Y2SiGe in Amm2 by r2SCAN meta-GGA => volume 22.2 Å³ per atom